Calculated properties

At the transition-state theory on optB88-vdW//r²SCAN+rVV10 level, bis(cyclopentadienyl)cobalt adsorbed on a full inhibitor layer of acetic acid (bound by AcOH → C2H3O2* + ½ H2; 6.8 per nm²) on bare Co(0001) (1.47 nm² cell, gas at 10 Pa) (remark: not checked against measurements; its electronic state is in doubt; with estimated vibrations) shows a log10 of the fractional coverage of physisorbed or chemisorbed intact molecules in equilibrium with the gas at 250 °C, not counting reactions of -9.2.